DFT results

## W5MoIr5Cu (Pm), substitutional vanadium impurity at the W site (site 5 of 5), 1 out of 10
GGA-PBEsol results
D(E) averaged from about 0.4 eV below to about 0.4 eV above EF: 0.629 states/eV per atom

## Zr7C2N5 (P-1)
r²SCAN results
D(E) averaged from about 0.4 eV below to about 0.4 eV above EF: 0.287 states/eV per atom

## Ti3TaC2N2 (R-3m), substitutional Nb impurity at the Ta site (NbTa), 1 out of 4
BLYP results
remark: doubtful: it includes the strain energy of another functional's geometry
substitutional energy: 0.08 eV

## Mg2ScTaO6 (R3), neutral O monovacancy (VO) (site 2 of 2), 40-atom supercell, referenced to the pure elements
r²SCAN results
defect formation energy: 6.95 eV

## AgVF6 (R-3), neutral vanadium monovacancy (v_V), 32-atom supercell
HSE results
computed width of the largest electronic gap close to EF: 0.661 eV
computed E_gap (HOMO-LUMO): 0.000 eV
total magnetic moment per cell: 1 μ_B
maximum local spin moment: 0.154 μ_B

## Hf4Ni4Bi3Sb (Fmm2)
HSEsol results
remark: doubtful: the average over energy may be far from the value at the Fermi level itself, and can even change the other way
D(E) averaged from about 0.4 eV below to about 0.4 eV above EF: 0.444 states/eV per atom

## MnCu2Ni (P4/mmm)
BEEF-vdW results
average volume per atom: 12.5 Å^3/atom

## Ca6MgGa (C2/m), substitutional Zn impurity at the Ga site (ZnGa), 1 out of 4
HSE12s results
D(E) averaged from about 0.4 eV below to about 0.4 eV above EF: 0.712 states/eV per atom

## TiCoNi2Si2(100) surface (P2_1/m), 11.4-Å-thick slab
HISS results
remark: doubtful: it includes the strain energy of another functional's geometry
γ_surf: 2.06 J m⁻²

## scandium aluminate perovskite, substitutional Ti impurity at the Sc site (TiSc), 1 out of 8
r²SCAN results
substitutional energy: 2.33 eV

## Ga7P3As2Sb2 (P1), neutral Ga vacancy (site 1 of 7), 28-atom cell, from the pure elements
GGA-PBEsol results
defect formation energy: 2.10 eV

## Ga6N5Sb (Pm), neutral Cu interstitial (Cu_i), 24-atom supercell
GGA-PBEsol results
D(E) averaged from about 0.4 eV below to about 0.4 eV above EF: 0.123 states/eV per atom

## CsAgBr2, slab model of the (100) surface, ~10 Å thick, outermost Ag replaced by Li
r²SCAN results
computed Eg^dir: 3.840 eV

## Sc3Rh2Al (P4/mmm)
HISS results
remark: doubtful
D(E) averaged from about 0.2 eV below to about 0.2 eV above EF: 0.255 states/eV per atom

## PdSn, (110) film, about 10 Å thick
GGA-PBEsol results
E_vac − EF: 4.47 eV

## Sc3Cu2Al (P4/mmm), neutral Al-on-Sc antisite defect (AlSc) (8-fold site), 24-atom supercell
r2SCAN-L results
D(E) averaged from about 0.4 eV below to about 0.4 eV above EF: 0.683 states/eV per atom

## ZrSnS4 (C2/m)
r2SCAN+rVV10 results
computed E_gap: 1.29 eV

## In2Ga2SSe3 (P3m1), neutral Ga monovacancy (VGa) (site 2 of 4), 48-atom supercell
rVV10 results
remark: doubtful
total magnetic moment per cell: 0.100 μ_B
maximum local spin moment: 0.008 μ_B

## Mg2Cd4Se3Te3 (Cm), neutral Mg monovacancy (VMg) (next to 3 Se and 1 Te), 36-atom supercell, referenced to the pure elements
AM05 results
remark: doubtful: it includes the strain energy of another functional's geometry
defect formation energy: 4.00 eV

## Zr3TaSe7Te (Cm)
rVV10 results
average volume per atom: 25.9 Å^3/atom

## BaCaGa2Si2 (P6_3/mmc), neutral Si-on-Ga antisite defect (SiGa), 36-atom supercell, referenced to the pure elements
rev-vdW-DF2 results
remark: doubtful: it includes the strain energy of another functional's geometry
defect formation energy: 0.22 eV

## TlCuBiCl6(100) surface (C2), 13.8-Å-thick slab
HSE results
ionization potential: 7.62 eV

## MgInBr3(010) surface (Pnma), 3.9-Å-thick slab
GGA-PBEsol results
ionization potential: 6.08 eV

## Bi4P3Se (Pm)
HSE results
average volume per atom: 26.4 Å^3/atom